DFT results

crystal  symmetry  system  method  distance from the Li atom to its nearest neighbour, Se (charge +1) [Å]  displacement of the Li atom from the lattice site (charge +1) [Å]  distance from the Li atom to its nearest neighbour, Se (charge -1) [Å]  displacement of the Li atom from the lattice site (charge -1) [Å]
Zn3MgSe4  P-43m, cubic  Li_Zn defect, ordered phase of the alloy  DD-RSH-CAM  2.36  0.53  2.48  0.01